First-principles data

When osmium digermanide (C2/m) (r2SCAN-relaxed structure, b < c < a) is calculated with LAK + Boltzmann transport with a constant relaxation time (remark: the same calculation in r2SCAN missed its lab check on Hall coefficients for a constant mean free path; its Fermi surface is small, so slight doping could change this greatly; it has a gap, or nearly one, in some functional, so may be no metal; a component's sign depends on the scattering that is assumed; so anisotropic that a polycrystal's value can lie far from the mean), the direction-averaged initial slope dρ_H/dB of the ordinary Hall resistivity at 295 K (negative if electron-like) is -66.2 ×10⁻¹⁰ m³/C. We ran HSE06 + Boltzmann transport with a constant relaxation time on Al4Ba7Ge9 (Fmm2) (r2SCAN-relaxed structure, c < a < b) (remark: the same calculation in r2SCAN missed its lab check on Hall coefficients for a constant mean free path; so anisotropic that a polycrystal's value can lie far from the mean) and found that its normal Hall coefficient at 295 K (low field along a, negative for n-type conduction) is 5.93 ×10⁻¹⁰ m³/C, its ordinary Hall effect (OHE) coefficient in a weak b-axis magnetic field at 295 K (negative for electrons) is 1.99 ×10⁻¹⁰ m³/C, its 295 K low-field ordinary Hall coefficient (B along c, electrons negative, holes positive) is -47.1 ×10⁻¹⁰ m³/C and its direction-averaged initial slope dρ_H/dB of the ordinary Hall resistivity at 295 K (negative if electron-like) is -13.0 ×10⁻¹⁰ m³/C.